Computed values

LiCrMo2O8 (P-1) / r²SCAN+U / mass density 4.03 g cm⁻³ / energy above the convex hull of competing phases 0 meV per atom
MnSn15O32 (Fmmm, orthorhombic), (010) face / r2SCAN (remark: may be polar) / γ_surf 1.4 J/m^2
Ruddlesden-Popper SrLa2Al2O7 (I4/mmm, tetragonal) / HSE06 / HSE06 minimum same-k energy spacing from the lowest conduction band to the next near the conduction band minimum (up to 5 eV) 1.68 eV
CsAsSe2 (P21/c) / r2SCAN / magnetic moment 0.0 μ_B/atom
Ti2SnSi3 (C2221, orthorhombic) / r2SCAN / magnetic moment 0.0 μ_B/atom
TiNb2 (C2/m), (311) surface / r2SCAN / γ_surf 2.1 J/m^2
cubic perovskite RbUO3 / HSE06 / calculated band gap 3.7 eV
Cs3P2 (C2/c, monoclinic) / r²SCAN+rVV10 / volume per atom 37 Å³ per atom